Computed values

4H-silicon carbide, starting from the P63mc structure by DFT (LDA) -> calculated band gap 2.3 eV; vs measured: band gap 3.26 eV (4H, 300 K)